Calculated properties

r2SCAN on r2SCAN+rVV10 geometries run on bare CoSi2(111), ending in a Si-Co-Si trilayer, O atom (bonded to C, and to Si of the surface) of intact adsorbed COS, coverage 0.91 per nm² (remark: at best metastable, as a reacted form is lower) finished: atoms-in-molecules (AIM) charge on O in the ground state = -1.32 e, Bader charge on core-ionised O, counting the hole's positive charge = -0.83 e, ΔN_Bader of the adsorbate (core-hole state minus ground state, overestimates charge transfer) = 0.70
r2SCAN+rVV10 run on HexSH adsorbed on Si(100)-(2×1), with one H on each dimer atom, molecularly adsorbed at 0.85 per nm² finished: surface deformation energy = 0.01 eV, adsorbate strain energy (distortion/interaction analysis) = 0.06 eV, interaction term of the adsorption energy, with adsorbate and surface in their deformed geometries = -0.51 eV, nonlocal correlation contribution to the adsorption energy (dispersion) = -0.37 eV